Computed values

Task: estimate the MACE-MPA-0 (machine-learned potential) result for La2Pd2Tl (P4/mbm, tetragonal).
Answer: elastic constant C44 29.89 GPa, Poisson's ratio (Hill average) 0.316, longitudinal speed of sound in a polycrystal 3.276 km/s, transverse speed of sound in a polycrystal 1.700 km/s and elastic Debye temperature 192.6 K

Task: estimate the PET-OMat-S (machine-learned potential) result for CoPtCu6 (P-6m2, hexagonal).
Answer: elastic constant C44 40.77 GPa, Poisson's ratio (Hill average) 0.354, longitudinal speed of sound in a polycrystal 4.520 km/s, transverse speed of sound in a polycrystal 2.146 km/s and elastic Debye temperature 311.1 K